Computed values

| compound | case | theory | remark | result |
|---|---|---|---|---|
| asymmetric 35.4° grain boundary (1 -4 1)/(-11 -4 5) (Σ27) in fcc Au | - | PBEsol with spin–orbit coupling + Landauer transport | the same calculation in r2SCAN missed its lab check; a form of nearly equal energy has another resistance | specific resistance 0.261 fΩ m²; mean electron reflection probability (incident from the (1 -4 1) grain) 19.0 %; mean electron reflection probability (incident from the (-11 -4 5) grain) 18.3 %; Landauer conductance per area 0.7124 ×10¹⁵ S/m² |
| B20 CoSi(001) / 7 atomic planes of N-terminated rock-salt TiN(111) / B20 CoSi(001) junction | bottom/middle/top, surface cell ratio 5:12:5, ε_max = 2.4%, in-plane rotation of close-packed rows between adjacent crystals 7° (lower interface), 7° (upper interface) | r2SCAN + Landauer transport | this method missed its lab check on sharp joins of pure metals; an idealized interface; may not be converged; sensitive to the cell, as the crystal has few channels | specific resistance 71.7 fΩ m²; mean electron reflection probability 82.1 %; Landauer conductance per area 0.01145 ×10¹⁵ S/m² |
| interface between fcc Cu(111) and CrB-type ZrAl(001) | from bottom to top, interface supercell of 20:6 surface cells, strain no more than 1.1%, close-packed rows 2° off those of the crystal before | PBEsol + Landauer transport | the same calculation in r2SCAN missed its lab check on sharp joins of pure metals; an idealized interface | specific resistance 2.27 fΩ m²; mean electron reflection probability (incident from the lower Cu) 77.1 %; mean electron reflection probability (incident from the upper ZrAl) 38.8 %; Landauer conductance per area 0.2555 ×10¹⁵ S/m² |
| hcp Ru(0001) / Al-terminated θ-CuAl2(110) junction | layers bottom-up, 3:1 surface cells, max. strain 2.3%, close-packed directions parallel | LAK + Landauer transport | the same calculation in r2SCAN missed its lab check on sharp joins of pure metals; an idealized interface | specific resistance 1.84 fΩ m²; mean electron reflection probability (incident from the lower Ru) 77.9 %; mean electron reflection probability (incident from the upper CuAl2) 58.4 %; Landauer conductance per area 0.3711 ×10¹⁵ S/m² |
| hcp Ru(0001) – MnP-type NiSi(010) heterointerface | from bottom to top, interface supercell of 13:3 surface cells, strain no more than 2.8%, close-packed rows 3° off those of the crystal before | PBEsol + Landauer transport | the same calculation in r2SCAN missed its lab check on sharp joins of pure metals; an idealized interface; a lower structure may exist | specific resistance 1.67 fΩ m²; mean electron reflection probability (incident from the lower Ru) 79.1 %; mean electron reflection probability (incident from the upper NiSi) 37.6 %; Landauer conductance per area 0.3488 ×10¹⁵ S/m² |
| the Mo-terminated A15 Mo3Al(001) / 2.7 O atoms per nm² / AlMo2-terminated A15 Mo3Al(001) junction | listed from the bottom up, close-packed rows parallel | PBEsol + Landauer transport | the same calculation in r2SCAN missed its lab check on sharp joins of pure metals; an idealized interface | specific resistance 1.32 fΩ m²; mean electron reflection probability 42.3 %; Landauer conductance per area 0.3206 ×10¹⁵ S/m² |
| Σ75 (7-51)[11-2] symmetric tilt grain boundary in fcc Cu | - | PBEsol + Landauer transport | the same calculation in r2SCAN missed its lab check | specific resistance 0.0888 fΩ m²; mean electron reflection probability 9.37 %; Landauer conductance per area 1.055 ×10¹⁵ S/m² |
| asymmetric [111] tilt grain boundary in fcc Rh with misorientation angle 19.1° and boundary planes (1̄ 5 4̄)/(1̄ 2 1̄) | - | PBEsol + Landauer transport | the same calculation in r2SCAN missed its lab check; a form of nearly equal energy has another resistance | specific resistance 0.388 fΩ m²; mean electron reflection probability (incident from the (-1 5 -4) grain) 47.0 %; mean electron reflection probability (incident from the (-1 2 -1) grain) 47.2 %; Landauer conductance per area 1.216 ×10¹⁵ S/m² |
| Σ9 (111)/(-1-15)[1-10] asymmetric tilt grain boundary in rock-salt ZrN | - | PBEsol + Landauer transport | the same calculation in r2SCAN missed its lab check on pure metals' clean boundaries | specific resistance 1.72 fΩ m²; mean electron reflection probability (incident from the (111) grain) 67.2 %; mean electron reflection probability (incident from the (-1-15) grain) 64.6 %; Landauer conductance per area 0.3839 ×10¹⁵ S/m² |
| Σ75 (3 4̄ 0)/(2 1̄1 10) asymmetric GB (52.2°) of CsCl-type NiAl with Al occupying Ni sites | most favorable arrangement found at an antisite density of 6.5 nm⁻² | PBEsol + Landauer transport | the same calculation in r2SCAN missed its lab check on pure metals' clean boundaries; may depend on the cell's size; may not be converged | specific resistance 0.932 fΩ m²; mean electron reflection probability (incident from the (3 -4 0) grain) 48.9 %; mean electron reflection probability (incident from the (2 -11 10) grain) 49.3 %; Landauer conductance per area 0.5266 ×10¹⁵ S/m² |
| the Σ67 (337)[1-10] symmetric tilt grain boundary in rock-salt TiN | - | LAK + Landauer transport | the same calculation in r2SCAN missed its lab check on pure metals' clean boundaries | specific resistance 1.70 fΩ m²; mean electron reflection probability 68.3 %; Landauer conductance per area 0.4023 ×10¹⁵ S/m² |
| Σ41 (443)[1-10] symmetric tilt grain boundary in fcc Ir | - | PBEsol with spin–orbit coupling + Landauer transport | the same calculation in r2SCAN missed its lab check; a lower structure may exist | specific resistance 0.560 fΩ m²; mean electron reflection probability 50.6 %; Landauer conductance per area 0.9039 ×10¹⁵ S/m² |
| the (21-34) twin boundary in hcp Zr | - | LAK + Landauer transport | the same calculation in r2SCAN missed its lab check; may depend on the cell's size | specific resistance 2.51 fΩ m²; mean electron reflection probability 56.0 %; Landauer conductance per area 0.2232 ×10¹⁵ S/m² |
| fcc Cu(111) / Os2Al3-type Os2Al3(110) junction | from bottom to top, interface supercell of 12:2 surface cells, strain no more than 2.3%, close-packed rows 12° off those of the crystal before | r2SCAN + Landauer transport | this method missed its lab check on sharp joins of pure metals; an idealized interface | specific resistance 2.54 fΩ m²; mean electron reflection probability (incident from the lower Cu) 77.0 %; mean electron reflection probability (incident from the upper Os2Al3) 53.4 %; Landauer conductance per area 0.2563 ×10¹⁵ S/m² |
| the (115)[1-10] symmetric tilt grain boundary in C11b WSi2 | - | PBEsol + Landauer transport | the same calculation in r2SCAN missed its lab check on pure metals' clean boundaries; sensitive to the cell, as the crystal has few channels | specific resistance 7.15 fΩ m²; mean electron reflection probability 54.5 %; Landauer conductance per area 0.07619 ×10¹⁵ S/m² |
| O at 7 atoms per nm² sandwiched by MnP-type NiSi(010) on either side | stacking from bottom to top, close-packed rows parallel | r2SCAN + Landauer transport | this method missed its lab check on sharp joins of pure metals; an idealized interface | specific resistance 2.79 fΩ m²; mean electron reflection probability 60.9 %; Landauer conductance per area 0.2180 ×10¹⁵ S/m² |
| Σ51 (1 1 10)[1-10] symmetric tilt grain boundary in bcc Mo | - | PBEsol + Landauer transport | the same calculation in r2SCAN missed its lab check | specific resistance 0.582 fΩ m²; mean electron reflection probability 42.6 %; Landauer conductance per area 0.7323 ×10¹⁵ S/m² |
| hcp Ru(0001) / C2/m CuAl(010) junction | from bottom to top, interface supercell of 11:1 surface cells, strain no more than 2.7%, close-packed rows 5° off those of the crystal before | r2SCAN + Landauer transport | this method missed its lab check on sharp joins of pure metals; an idealized interface; a lower structure may exist | specific resistance 3.82 fΩ m²; mean electron reflection probability (incident from the lower Ru) 88.0 %; mean electron reflection probability (incident from the upper CuAl) 67.6 %; Landauer conductance per area 0.2038 ×10¹⁵ S/m² |
| symmetric tilt boundary on the (202̄1) plane of hcp osmium, rotation axis [12̄10] | - | PBEsol with spin–orbit coupling + Landauer transport | the same calculation in r2SCAN missed its lab check | specific resistance 0.805 fΩ m²; mean electron reflection probability 48.5 %; Landauer conductance per area 0.6026 ×10¹⁵ S/m² |
| the hcp Ru(0001) / L10 TiAl(101) junction | listed from the bottom up, matched at 4:2 surface cells, strained by up to 2.7%, close-packed rows parallel | PBEsol + Landauer transport | the same calculation in r2SCAN missed its lab check on sharp joins of pure metals; an idealized interface; its magnetic state is unsure | specific resistance 1.01 fΩ m²; mean electron reflection probability (incident from the lower Ru) 67.9 %; mean electron reflection probability (incident from the upper TiAl) 39.4 %; Landauer conductance per area 0.5329 ×10¹⁵ S/m² |
| hcp Ru(101̄0)/6.9 C atoms per nm²/hcp Ru(101̄0) junction | stacking from bottom to top, close-packed rows parallel | PBEsol + Landauer transport | the same calculation in r2SCAN missed its lab check on sharp joins of pure metals; an idealized interface | specific resistance 0.743 fΩ m²; mean electron reflection probability 51.1 %; Landauer conductance per area 0.6883 ×10¹⁵ S/m² |
| W/C/W sandwich with bcc (001) leads and an C coverage of 8.3 atoms/nm² | stacking from bottom to top, close-packed rows parallel | PBEsol with spin–orbit coupling + Landauer transport | the same calculation in r2SCAN missed its lab check on sharp joins of pure metals; an idealized interface | specific resistance 1.62 fΩ m²; mean electron reflection probability 57.1 %; Landauer conductance per area 0.3519 ×10¹⁵ S/m² |
| Mo2N (fcc metal with ordered N in half of its octahedral holes)(001) / fcc Ir(111) junction | from bottom to top, interface supercell of 6:17 surface cells, strain no more than 1.6%, close-packed rows 4° off those of the crystal before | PBEsol + Landauer transport | the same calculation in r2SCAN missed its lab check on sharp joins of pure metals; an idealized interface; may not be converged; a lower structure may exist | specific resistance 2.20 fΩ m²; mean electron reflection probability (incident from the lower Mo2N) 56.4 %; mean electron reflection probability (incident from the upper Ir) 83.5 %; Landauer conductance per area 0.3177 ×10¹⁵ S/m² |
| fcc Cu(111) / Hf-terminated CuAl2-type Hf2Si(110) junction | from bottom to top, interface supercell of 13:3 surface cells, strain no more than 0.9%, close-packed rows 11° off those of the crystal before | r2SCAN + Landauer transport | this method missed its lab check on sharp joins of pure metals; an idealized interface; it has moments that may be an artifact | specific resistance 3.80 fΩ m²; mean electron reflection probability (incident from the lower Cu) 85.0 %; mean electron reflection probability (incident from the upper Hf2Si) 42.1 %; Landauer conductance per area 0.1671 ×10¹⁵ S/m² |
| bcc Mo(110) / D513 Pd2Al3(11-20) junction | from bottom to top, interface supercell of 11:2 surface cells, strain no more than 0.6%, close-packed rows 8° off those of the crystal before | r2SCAN + Landauer transport | this method missed its lab check on sharp joins of pure metals; an idealized interface | specific resistance 2.38 fΩ m²; mean electron reflection probability (incident from the lower Mo) 77.0 %; mean electron reflection probability (incident from the upper Pd2Al3) 50.2 %; Landauer conductance per area 0.2671 ×10¹⁵ S/m² |
| the Σ39 (752)[-111] symmetric tilt grain boundary in CsCl-type IrAl | - | PBEsol + Landauer transport | the same calculation in r2SCAN missed its lab check on pure metals' clean boundaries; may not be converged | specific resistance 8.94 fΩ m²; mean electron reflection probability 74.5 %; Landauer conductance per area 0.08332 ×10¹⁵ S/m² |
| the fcc Cu(001) / Al-terminated L12 Al3Sc(001) junction | listed from the bottom up, matched at 13:5 surface cells, strained by up to 0.1%, each crystal's close-packed rows turned from the last one's by 15° | r2SCAN + Landauer transport | this method missed its lab check on sharp joins of pure metals; an idealized interface | specific resistance 1.73 fΩ m²; mean electron reflection probability (incident from the lower Cu) 70.2 %; mean electron reflection probability (incident from the upper Al3Sc) 43.2 %; Landauer conductance per area 0.3279 ×10¹⁵ S/m² |
| Ti(0001) (A3)/Al(111) (A1) heterojunction | bottom-up layer order, up to 2% applied strain, close-packed rows parallel | PBEsol + Landauer transport | the same calculation in r2SCAN missed its lab check; an idealized interface | specific resistance 3.23 fΩ m²; mean electron reflection probability (incident from the lower Ti) 68.6 %; mean electron reflection probability (incident from the upper Al) 83.4 %; Landauer conductance per area 0.2355 ×10¹⁵ S/m² |
| Σ5 (310)[001] symmetric tilt grain boundary in rock-salt TiC | - | PBEsol + Landauer transport | the same calculation in r2SCAN missed its lab check on pure metals' clean boundaries | specific resistance 23.5 fΩ m²; mean electron reflection probability 88.1 %; Landauer conductance per area 0.03742 ×10¹⁵ S/m² |
| asymmetric 48.2° grain boundary (5 -7 1)/(-1 -1 1) (Σ15) in fluorite CoSi2 | - | PBEsol + Landauer transport | the same calculation in r2SCAN missed its lab check on pure metals' clean boundaries | specific resistance 1.98 fΩ m²; mean electron reflection probability (incident from the (5 -7 1) grain) 61.2 %; mean electron reflection probability (incident from the (-1 -1 1) grain) 62.6 %; Landauer conductance per area 0.3128 ×10¹⁵ S/m² |
| bcc Mo(110) / 29 O atoms per nm² / hcp Ru(0001) junction | from bottom to top, interface supercell of 14:15 surface cells, strain no more than 1.4%, close-packed rows 11° off those of the crystal before | LDA + Landauer transport | the same calculation in r2SCAN missed its lab check on sharp joins of pure metals; an idealized interface; its magnetic state is unsure; a lower structure may exist | specific resistance 6.29 fΩ m²; mean electron reflection probability (incident from the lower Mo) 88.4 %; mean electron reflection probability (incident from the upper Ru) 91.4 %; Landauer conductance per area 0.1430 ×10¹⁵ S/m² |
| Σ19 (331)[1-10] symmetric tilt grain boundary in CsCl-type RhAl | - | PBEsol + Landauer transport | the same calculation in r2SCAN missed its lab check on pure metals' clean boundaries | specific resistance 3.61 fΩ m²; mean electron reflection probability 60.7 %; Landauer conductance per area 0.1682 ×10¹⁵ S/m² |